{"compound": "amorphous CaMgSi2O6", "system": "reaction Ca-O + HF → Ca-F + H-O of one molecule with one Ca-O bond, at one 2.31 Å bond picked for a low transition state, with the attacked Ca bonded to 6 O, and the leaving O to 1 Si and 2 Ca at angles of 108° and 132° to the bond, in the product", "method": "r2SCAN+rVV10", "remark": "a learned potential made the glass; other bonds change too; the molecule falls apart with no barrier; the attacked bond doesn't fully break", "Ca–O distance (attacked atom to leaving atom) [Å]": 2.51, "Ca(attacked)–F(molecule) distance [Å]": 2.28, "distance of the transferred hydrogen atom from the molecule's fluorine atom [Å]": 2.29, "internuclear distance r from the migrating H to the leaving-group O [Å]": 1.05}